DFT results

DFT (PBEsol) predicts that Ti$_{2}$W$_{2}$NiCu$_{3}$ [I4mm, no. 107] (remark: doubtful: it includes the strain energy of another functional's geometry) has a ΔE$_{f}$ of 0.07 eV per atom.
PET-OMat-S (machine-learned potential) gives TaNbN$_{2}$ [P$\bar{6}$m2, no. 187] a ΔE$_{f}$ of -1.09 eV per atom.
DFT (PBEsol) predicts that Au$_{3}$Cu$_{5}$In$_{8}$ [P$\bar{3}$m1, no. 164] has a ΔE$_{f}$ of -0.09 eV per atom.
r2SCAN meta-GGA gives MgScLuGe$_{2}$ [Cmmm, no. 65] (remark: doubtful: it includes the strain energy of another functional's geometry) a ΔE$_{f}$ of -0.78 eV per atom.